First-principles data

crystal	space group	system	method	remark	result
Bi2Ge3Te6	R3m	conduction-band electrons	HSE06 with spin–orbit coupling	-	thermopower at 300 K for a doping level of 1e+18 cm⁻³ -12 μV K⁻¹; thermopower at 300 K for a doping level of 1e+19 cm⁻³ -26 μV K⁻¹; thermopower at 300 K for a doping level of 1e+20 cm⁻³ -95 μV K⁻¹; thermopower at 300 K for a doping level of 1e+21 cm⁻³ -34 μV K⁻¹
BiCuOTe (bismuth copper oxytelluride)	P4/nmm	conduction-band electrons	HSE06 with spin–orbit coupling	-	thermopower at 300 K for a doping level of 1e+18 cm⁻³ -402 μV K⁻¹; thermopower at 300 K for a doping level of 1e+19 cm⁻³ -258 μV K⁻¹; thermopower at 300 K for a doping level of 1e+20 cm⁻³ -106 μV K⁻¹; thermopower at 300 K for a doping level of 1e+21 cm⁻³ -36 μV K⁻¹
Na6WP4	P63mc	hole transport	HSE06 with spin–orbit coupling	-	thermopower at 300 K for a doping level of 1e+18 cm⁻³ 702 μV K⁻¹; thermopower at 300 K for a doping level of 1e+19 cm⁻³ 503 μV K⁻¹; thermopower at 300 K for a doping level of 1e+20 cm⁻³ 306 μV K⁻¹; thermopower at 300 K for a doping level of 1e+21 cm⁻³ 111 μV K⁻¹
Cu2HgSiSe2S2	Fmm2	conduction-band electrons	r2SCAN with spin–orbit coupling	The undoped crystal's own electrons and holes change the coefficient by 10 μV/K or more up to 10¹⁸ per cm³ at 600 K and up to 10¹⁹ at 900 K, and the second set's often at heavier doping and lower temperature too. Those values hang on the gap, and on giving electrons and holes the same relaxation time. r2SCAN usually makes a gap too narrow. HSE06 gives these bands a gap of 1.30 eV	thermopower at 300 K for a doping level of 1e+18 cm⁻³ -261 μV K⁻¹; thermopower at 300 K for a doping level of 1e+19 cm⁻³ -103 μV K⁻¹; thermopower at 300 K for a doping level of 1e+20 cm⁻³ -56 μV K⁻¹
marcasite-type iron diphosphide	-	conduction-band electrons	r2SCAN with spin–orbit coupling	The undoped crystal's own electrons and holes change the coefficient by 10 μV/K or more up to 10¹⁸ per cm³ at 600 K and up to 10²⁰ at 900 K, and the second set's often at heavier doping and lower temperature too. Those values hang on the gap, and on giving electrons and holes the same relaxation time. r2SCAN usually makes a gap too narrow. HSE06 gives these bands a gap of 1.54 eV	thermopower at 300 K for a doping level of 1e+18 cm⁻³ -594 μV K⁻¹; thermopower at 300 K for a doping level of 1e+19 cm⁻³ -396 μV K⁻¹; thermopower at 300 K for a doping level of 1e+20 cm⁻³ -207 μV K⁻¹; thermopower at 300 K for a doping level of 1e+21 cm⁻³ -68 μV K⁻¹
TaRhGe	Pnma	hole transport	r2SCAN with spin–orbit coupling	The undoped crystal's own electrons and holes change the coefficient by 10 μV/K or more up to 10²¹ per cm³ at 300 K, up to 10²¹ at 600 K and up to 10²¹ at 900 K, and the second set's often at heavier doping and lower temperature too. Those values hang on the overlap, and on giving electrons and holes the same relaxation time. HSE06 gives these bands no gap	thermopower at 300 K for a doping level of 1e+18 cm⁻³ 19 μV K⁻¹; thermopower at 300 K for a doping level of 1e+19 cm⁻³ 19 μV K⁻¹; thermopower at 300 K for a doping level of 1e+20 cm⁻³ 22 μV K⁻¹; thermopower at 300 K for a doping level of 1e+21 cm⁻³ 23 μV K⁻¹
C10H26IKN2O6	P-1	hole transport	r2SCAN with spin–orbit coupling	The holes are so heavy that they may hop rather than move in bands, which the calculation assumes	thermopower at 300 K for a doping level of 1e+18 cm⁻³ 731 μV K⁻¹; thermopower at 300 K for a doping level of 1e+19 cm⁻³ 532 μV K⁻¹; thermopower at 300 K for a doping level of 1e+20 cm⁻³ 334 μV K⁻¹; thermopower at 300 K for a doping level of 1e+21 cm⁻³ 140 μV K⁻¹
La2Si4CN6	Pnma	holes	HSE06 with spin–orbit coupling	-	thermopower at 300 K for a doping level of 1e+18 cm⁻³ 552 μV K⁻¹; thermopower at 300 K for a doping level of 1e+19 cm⁻³ 355 μV K⁻¹; thermopower at 300 K for a doping level of 1e+20 cm⁻³ 168 μV K⁻¹; thermopower at 300 K for a doping level of 1e+21 cm⁻³ 48 μV K⁻¹